First-principles data

Crystal & Symmetry & System & Functional & Result \\
\hline
Cd$_6$TiO$_8$ & Fm-3m, cubic & - & r2SCAN & formation energy -1.65 eV per atom \\
Fe$_2$As$_2$O$_7$ & P2$_1$/c, monoclinic & lattice parameters set to Fe$_2$P$_2$O$_7$ values & TASK & density of states within about 0.4 eV of the Fermi level 0.226 states/eV per atom; spin polarisation near the Fermi level -92.55 %; largest spin moment on one atom 3.723 μB \\
MoNi$_3$ & Pmmm, orthorhombic & - & HSE06 & calculated band gap 0.00 eV \\
Ba$_2$CoZnO$_2$S$_2$ & P3m1, trigonal & lattice parameters set to Sr$_2$CoZnO$_2$S$_2$ values & B3PW91 & largest spin moment on one atom 2.526 μB; median energy of the optical transitions 9.636 eV \\